CoNi4Cu5 [#187], at 20 GPa / PBEsol / average volume per atom 10.0 A^3/atom
Pb4Nb2O9 [P-3m1] / PBE / average volume per atom 16.4 A^3/atom
PbSn4Te5 [I4/mmm] / SCAN / average volume per atom 32.4 A^3/atom
Sr2ZrPbO6 [P4/m] / MACE-MPA-0 (machine-learned potential) / average volume per atom 14.9 A^3/atom